Simulation summary

Compound, Space group, Functional, Result
Cs6AgI5, C2/m, r2SCAN+rVV10, nearest neighbours (Cs–Ag) 3.78 Å; nearest neighbours (Cs–I) 3.82 Å
tetragonal AgZr2, P4/nmm, DFT (r2SCAN), mean interband ε2 from 800 to 2500 nm 37